We ran r2SCAN on F in an interstitial position (F_i) in Al8SbAs7 (F-43m) (chemically ordered alloy) and found that its Bader charge of the F atom (defect charge +1) is -0.90 e and its Bader charge of the F atom (defect charge -1) is -1.01 e.

When a F-on-As substitution (F_As) in Al4Sb3As (P-43m) (chemically ordered alloy) is calculated with r²SCAN+rVV10 (remark: may be far off, from a poor partition), the Bader charge of the F atom (defect charge +2) is -0.98 e, the Bader charge of the F atom (defect charge 0) is -1.01 e and the Bader charge of the F atom (defect charge -2) is -1.01 e.